DFT results

At the PBEsol level, a free-standing 2D crystal of BiSb₅Se₆Te₃ (remark: doubtful: it includes the strain energy of another functional's geometry) shows a mixing energy relative to isostructural Bi₂Se₂Te and Sb₂Se₂Te sheets of -0.443 meV atom⁻¹.